Calculated properties

Calculations on the (001) surface of Ba2FeO4 in P21/c (ending in Ba over O) with r²SCAN+U yield a magnetic moment within the atomic spheres of the uppermost Fe atoms of 3.00 μ_B. Calculations on the (110) face of RbMnO2 in P-1 (terminated by Rb over Rb) with r²SCAN+U yield a magnetic moment within the atomic spheres of the uppermost Mn atoms of 3.24 μ_B. With DFT (r2SCAN), we obtain for the (001) surface of LaFeSi in P4/nmm (ending in La over Si) a magnetic moment within the atomic spheres of the uppermost Fe atoms of 2.30 μ_B. Calculations on the (010) face of double perovskite Sr2YIrO6 in P21/c (terminated by O over O and Sr) with DFT (r2SCAN) yield a magnetic moment within the atomic spheres of the uppermost Ir atoms of 0.73 μ_B.